Compound & Space group & Theory & Remark & Energy of mixing ΔE_mix (reference states: Sc5InN6 and Y5InN6, both in space group P2/m) [meV/atom] \\
\hline
Y3Sc2InN6 & P2/m & r²SCAN+D3(BJ) & doubtful: it includes the strain energy of another functional's geometry & 62.77 \\
Y4ScInN6 & Pm & LDA & doubtful: it includes the strain energy of another functional's geometry & 28.38 \\